Calculated properties

With r²SCAN ΔSCF, we obtain for W<sub>Ga</sub> in InGaZnO<sub>4</sub> (IGZO) (P2/m, no. 10) (Ga and Zn ordered in rows, charge +3, atom: Ga with 4 O at 1.83 to 1.93 Å, 3.3 Å from the defect) (remark: such values missed their lab check, which had only other elements) a ΔBE(Ga 2p) vs. defect-free bulk of 1.27 eV, an initial-state contribution to the Ga 2p core-level shift relative to the perfect crystal of 1.31 eV and a screening contribution to the Ga 2p binding-energy shift with respect to the pristine crystal of -0.04 eV. With ωB97M-V/C-PCM//B3LYP-D4, we obtain for the H<sub>3</sub>O⁺-assisted cleavage of the Si-O bond in the HSQ model cluster SiH(OSiH<sub>3</sub>)<sub>2</sub>-OSiH<sub>3</sub> by aqueous HF (3 further explicit waters, etchant at 1 mol/L, its parts already together, an alternative to the lowest path found, associative path) (remark: this method missed its lab check) a Gibbs energy of activation at 25 °C taken as the largest increase from the reactants or any preceding minimum of 84.9 kJ/mol. Calculations on F on O's site in amorphous In-Ga-Zn oxide (In:Ga:Zn = 2:3:1) (charge +1, as a fluoride ion, with F bonded to Ga at 2.06 Å, In at 2.18 Å) with r²SCAN (remark: a learned potential made the glass) yield a highest harmonic wavenumber of the defect with the host atoms frozen of 382 cm^-1 and a net Bader charge of that fluorine atom of -0.81 e. With rev-vdW-DF2, we obtain for the reaction H2O* + O* → 2 OH* on Al-terminated γ-TiAl(110) a stretched O-H bond length in the TS geometry (bond breaking) of 1.15 Å, a H···O distance in the TS geometry (bond making) of 1.29 Å, an imaginary frequency of the transition state (magnitude, rigid slab) of 357 cm^-1, a Bader charge on the adsorbate in the transition state (net) of -1.65 e and a ZPE correction to the forward barrier of -0.06 eV. With ωB97M-V/C-PCM//B3LYP-D4, we obtain for the aqueous cleavage of the Si-Si bond of SiH(GeH3)2-SiH3 (a cluster model of SiGe) by HF2⁻ (3 further explicit waters, etchant at 1 mol/L, associative path) (remark: this method missed its lab check; the change with temperature is unreliable) a per-bond log10 TST rate (rate in s⁻¹) for 1 M etchant at T = 80 °C of -5.6. Calculations on SiCl<sub>3</sub>OCH<sub>3</sub> surface species on a TaSi<sub>2</sub>(10-12) slab with silicon termination with detailed balance with unit sticking on rev-vdW-DF2 (remark: this method missed its lab check on binding energies) yield a log10(k<sub>des</sub>/s⁻¹) at 200 °C of 12.1, a log10(k<sub>des</sub>/s⁻¹) at 300 °C of 12.9 and a log10(k<sub>des</sub>/s⁻¹) at 400 °C of 13.4. With PBE0-D3(BJ)//ωB97X-D3(BJ), we obtain for gaseous WCl2Br⁻ (quintet, anion of: bromodichlorotungsten) (remark: the triplet is spin-contaminated, so the true gap may differ much) a triplet–quintet electronic energy gap, E(triplet) − E(quintet) of 0.61 eV. With r²SCAN+rVV10, we obtain for Sc-doped polar orthorhombic HfO<sub>2</sub> (Pca2₁) with Sc on 18.8% of cation sites and charge-compensating vacancies on 4.69% of O sites (stress-free, one quasi-random Hf26Sc6O61 cell) (remark: the polar phase is strongly distorted; a more distorted form of the stress-free polar phase is lower) an average Bader charge of Sc of 2.12 e, an average Bader charge of Hf of 2.72 e and an average Bader charge of O of -1.37 e. Calculations on Cu(111) with one Cu atom 2.1 Å below the surface replaced by F with BEEF-vdW on rescaled rev-vdW-DF2 geometries (remark: the same calculation in rev-vdW-DF2 missed its lab check on pure metals) yield an E<sub>f</sub>(F_Cu) vs. HF(g) − 0.5 H<sub>2</sub>(g) and solid Cu of 1.54 eV and an energy of the impurity at this site relative to the same kind of site 4.1 Å deep (negative means more stable here) of -0.11 eV. Calculations on Co<sub>i</sub> in sapphire (alumina) (net spin 0 μB at charge -1 and 1 μB at charge -2) with HSE (remark: a lower electronic state was found; such values missed their lab check) yield a Franck–Condon energy E<sub>FC</sub> in final charge state -1, from the ground-state geometry of initial charge state -2 of 3.24 eV. Calculations on a Hf atom (in C6H18HfN3; bonded to 3 N, and to 2 N of the surface) of the adsorbed product of the step Hf(NMe2)4 → Hf(NMe2)3* + NMe2* on bare AlN(10-10) (coverage 1.08 per nm²) with PBEsol ΔSCF on r²SCAN+rVV10 geometries (remark: not checked against measurements; the product may have lower forms; less sure for a transition metal in a compound) yield a Hf 4f7/2 core-level binding energy shift relative to hafnium bonded to 4 nitrogen atoms in gas-phase tetrakis(dimethylamido)hafnium of 0.87 eV. With HSE06 on r²SCAN+rVV10 geometries, we obtain for Mg-doped polar orthorhombic ZrO<sub>2</sub> (Pca2₁) with Mg on 3.12% of cation sites and charge-compensating vacancies on 1.56% of O sites (clamped to the polar phase's (001) plane at -1% biaxial strain, in its own lowest orientation, one quasi-random Zr31MgO63 cell) (remark: not checked against measurements) a ΔE vs. polar Pca21 film of 0.0 meV per formula unit. Calculations on a Si atom (in C8H21N2Si; bonded to H and 2 N, and to Si of the surface) of reacted SiH2(NHtBu)2 (split into C8H21N2Si (on Si and Ti) and H (on Si)) on bare C54-TiSi2(001) (coverage 0.64 per nm²) with r²SCAN ΔSCF on r²SCAN+rVV10 geometries (remark: its lab check passed, but had no case like this; the thin slab distorts; the surface is metastable, as it has a lower form; other products may be lower) yield a BE(Si 2p3/2) relative to the Fermi edge with single-line experimental calibration of 101.20 eV, a Si 2p3/2 relative binding energy (substrate line set to zero) of 2.22 eV, an initial-state component of the Si 2p3/2 binding energy shift with respect to the substrate line of 1.44 eV and a Si 2p3/2 final-state shift vs. the substrate line of 0.78 eV. With HSE, we obtain for Si<sub>Ge</sub> in germanium-I (neutral) a Si–Ge distance to the 4 nearest Ge neighbors of 2.42 Å and a stretching force constant between silicon and each of its 4 nearest germanium atoms of 7.2 eV/Å². With transition-state theory on optB88-vdW//r²SCAN+rVV10, we obtain for bis(ethylcyclopentadienyl)ruthenium adsorbed on a full inhibitor layer of 3-hexyne (bound by hexyne → C6H9* + ½ H2; 3.3 per nm²) on clean Mo(110) (1.54 nm² cell, gas at 10 Pa) (remark: not checked against measurements; with estimated vibrations) a log10 of the equilibrium fractional coverage by the intact molecule at 250 °C, ignoring reactions of -5.7. With r²SCAN, we obtain for the rock-salt TiN(001) / bcc Mo(110) junction (listed from the bottom up, matched at 5:7 surface cells, strained by up to 2.6%, each crystal's close-packed rows turned from the last one's by 9°) (remark: an idealized interface) an interlayer spacing (between the lower TiN and the upper Mo) of 2.13 Å, a shortest distance from N atoms in the lower TiN to atoms of the upper Mo slab of 2.11 Å and a shortest distance from Ti atoms in the lower TiN to atoms of the upper Mo slab of 2.56 Å. With CCSD(T)//PBE0-D3(BJ), we obtain for the gas-phase reaction Si(nPr)F3 → SiHF3 + propene (remark: not checked against measurements) a ΔH‡ (298 K), one step of 339.3 kJ/mol. With RPBE on r²SCAN+rVV10 geometries, we obtain for Ru(0001), with a full layer of H in fcc hollows a workfunction of 4.84 eV. With DD-PBE0, we obtain for H interstitial in amorphous Ga-Zn-O (Ga:Zn = 1:2) (mean over sites) (remark: a learned potential made the glass; not checked against measurements; some of its traps are shallow in r2SCAN, and may ionise in a larger cell) a formation energy difference ΔE<sub>f</sub> (OH adjacent to two trapped electrons − hydride, q = -1) of -0.05 eV. Calculations on the reaction P (adatom) + Ge (top layer) → P (top layer) + Ge (adatom) (an adatom's exchange into the top layer) on clean Ge(001)-2x1 (2.56 nm² cell) with transition-state theory on rev-vdW-DF2//r²SCAN+rVV10 (remark: not checked against measurements) yield a common logarithm of the reaction rate constant over the barrier (s⁻¹) at T = 300 °C of 8.7, a common logarithm of the reaction rate constant over the barrier (s⁻¹) at T = 400 °C of 9.3 and a common logarithm of the reaction rate constant over the barrier (s⁻¹) at T = 500 °C of 9.7. With scalar-relativistic CCSD(T), we obtain for an isolated system of one neutral silicon atom and one neutral mercury atom (lowest electronic state found, head-on collision, by centre-of-mass energy) (remark: not checked against measurements) a minimum internuclear distance at a collision energy of 1000 eV of 0.583 Å. Calculations on H2 adsorbed on Cu2O(100) with 5.6 bridging OH per nm² (a model of copper's native oxide), carrying the product of O-H* + Ru(PhEt)(Et-chd) → O-Ru(PhEt)(Et-chd·H)* (1.43 nm² cell) with r²SCAN+rVV10 yield a nearest-neighbor distance from the molecule's H to surface Cu of 3.07 Å and a net QTAIM (Bader) charge of the adsorbed species of -0.01 e. With PBE0-D3(BJ)//ωB97X-D3(BJ), we obtain for the bimolecular oxidative-addition reaction between Ni(PF<sub>3</sub>)<sub>3</sub>(g) and HCl(g) producing NiHCl(PF<sub>3</sub>)<sub>3</sub>(g) (remark: the same calculation in ωB97M-V missed its lab check on transition metals' reaction enthalpies; the path may end in a higher isomer of the product) a heat of reaction ΔH at 298 K of -34.0 kJ/mol. Calculations on B diffusion along the Σ11 symmetric tilt grain boundary of fcc Rh with boundary plane (113) and tilt axis [1-10] with r²SCAN (remark: this method missed its lab check) yield a substitutional boron energy relative to the most stable boron state there of 1.59 eV and a ΔE(B_i) relative to the most stable B state there of 0.00 eV.